{"formula": "AlInZn3S6", "sg": "R3m, #160", "xc": "r²SCAN+D3(BJ)", "calculated direct band gap [eV]": 0.214}
{"formula": "RbKZnSn", "sg": "P21/m", "xc": "MGGAC", "calculated direct band gap [eV]": 0.833}